DFT results

Crystal & Space group & Case & Method & Remark & Band gap (from the highest filled to the lowest empty level, so zero if the guest adds carriers, at r2SCAN's highest stress) [eV] \\
\hline
Ge & No. 227 & ordered alloy with P on 1 of 16 Ge sites, charge-neutral Ge$_{15}$P cell with F$\bar{4}$3m symmetry, sheared on the (111) plane in the [11$\bar{2}$] direction, remaining stresses relaxed to zero & HSE06 on r2SCAN geometries & on a coarse k-mesh that may miss the band edges & 0.00 \\